Calculated properties

- CuAl3O6 (C2, #5): r2SCAN+U mean linear thermal expansion at 300 K in the full quasi-harmonic approximation by r2SCAN+U 6.2 10⁻⁶/K, share of the positive part of the expansion at 300 K that modes with a negative Grüneisen parameter cancel, by r2SCAN+U 0.00 %
- BaCuO2 (P4_2/mmc, #131): r2SCAN+U mean linear thermal expansion at 300 K in the full quasi-harmonic approximation by r2SCAN+U 12.3 10⁻⁶/K, share of the positive part of the expansion at 300 K that modes with a negative Grüneisen parameter cancel, by r2SCAN+U 0.00 %, lowest thermal expansion in any direction at 300 K by r2SCAN+U 11.1 10⁻⁶/K, highest thermal expansion in any direction at 300 K by r2SCAN+U 11.9 10⁻⁶/K
- CoSO4 (Cmcm): r2SCAN+U mean linear thermal expansion at 300 K in the full quasi-harmonic approximation by r2SCAN+U 8.8 10⁻⁶/K, share of the positive part of the expansion at 300 K that modes with a negative Grüneisen parameter cancel, by r2SCAN+U 8 %